[PET-MAD-S 1.6+D3(BJ) (machine-learned potential)] ordered Ba0.25Sr0.75PtTe in C2/m: polycrystalline transverse sound velocity = 1.832 km s⁻¹, Debye temperature (elastic) = 203.8 K
[PET-OMAD-S (machine-learned potential)] InAlGaPdIr2Ta3 in Pm: polycrystalline transverse sound velocity = 2.443 km s⁻¹, Debye temperature (elastic) = 323.8 K